DFT results

Q: What does DFT (r2SCAN) give for the (11-20) surface of FeCo4Ni (P3m1) (6.1 Å film) (remark: doubtful: the cells may differ in a second way, such as a distortion that only some of them made, so their differences needn't come from the stated change)?
A: The magnetic moment is 1.88 μB per atom.

Task: estimate the SOGGA result for Co2In3 (P-3m1).
Answer: magnetic moment 0.17 μB per atom

Q: What does vdW-DF-C09 give for a (001)-oriented surface of orthorhombic perovskite CaCrO$_{3}$ (7.8 Å slab) (remark: not the ground state)?
A: The magnetic moment is 0.40 μB per atom.

Task: estimate the DFT-PBEsol result for CaMnSb$_{2}$ (#129) (remark: not the ground state).
Answer: magnetic moment 0.77 μB per atom